{"formula": "AgH2OCl", "sg": "Pmma", "xc": "GGA-PBEsol", "strong optical absorption onset E_onset at 10 μm⁻¹ [eV]": 3.789, "reflectivity at 589 nm [%]": 12.03, "RI at 589 nm": 2.062, "extinction coefficient at 589 nm": 0.016, "RI at 193 nm": 1.933, "extinction coefficient at 193 nm": 0.692}
{"formula": "Al2BiSbO8", "sg": "Immm", "xc": "r²SCAN", "bulk modulus [GPa]": 213}
{"formula": "Ti2InTe4", "sg": "P2/m", "case": "on the lattice of Zr2InTe4", "xc": "r²SCAN", "avg. NN distance rNN [Å]": 2.922, "average of the 6 shortest interatomic distances from the Ti site [Å]": 2.834}
{"formula": "Ba2SnAsBi", "sg": "Cmc21", "xc": "r²SCAN", "ρ_calc [g/cm³]": 5.958, "avg. NN distance rNN [Å]": 3.073, "a [Å]": 4.598, "lattice constant b [Å]": 21.53, "unit cell dimension c [Å]": 7.625, "average of the 2 shortest interatomic distances from the Sn site [Å]": 2.825}
{"formula": "Cu3AlS4", "sg": "I-42m", "xc": "HSE", "remark": "doubtful: it includes the strain energy of another functional's geometry", "E_f [eV per atom]": -0.51}
{"formula": "Ni3O4", "sg": "Cmmm", "case": "+1.5% biaxial strain in the (001) plane", "xc": "MS-PBEl", "mean density of states in a window of roughly ±0.2 eV centred on EF [states/eV per atom]": 0.781}
{"formula": "InGa3Te2Se2", "sg": "Cm", "xc": "TASK", "orientationally averaged effective hole mass (harmonic average) [m0]": 0.407}
{"formula": "In2Ga2BAs5", "sg": "R3m", "xc": "GFN1-xTB (tight binding)", "volume per atom [A^3/atom]": 22.7}
{"formula": "MnFeCo6", "sg": "I4/mmm", "xc": "BEEF-vdW", "remark": "doubtful: it includes the strain energy of another functional's geometry", "energy relative to the Cmmm ordering [meV/atom]": -2.198}
{"formula": "La2Ti2HfZrPt4", "sg": "C222", "xc": "HSE", "mean density of states in a window of roughly ±0.2 eV centred on EF [states/eV per atom]": 0.636, "Hill-averaged shear modulus GH [GPa]": 40.17, "E_VRH [GPa]": 108.8, "ν (Hill average)": 0.354, "longitudinal acoustic velocity (polycrystalline average) [km s⁻¹]": 4.070, "S-wave velocity of the polycrystalline material [km s⁻¹]": 1.932}
{"formula": "TaB", "sg": "Cmcm", "case": "+1% (001) biaxial strain", "xc": "r²SCAN", "calculated band-gap energy [eV]": 0.00, "experiment": "unstrained TaB (Cmcm): band gap = 0 eV (a metal, no gap)"}
{"formula": "URuGa5", "sg": "P4/mmm", "case": "[001] axis strained uniaxially by +1.6%", "xc": "GGA-PBEsol", "avg. transverse strain εT [%]": -0.584}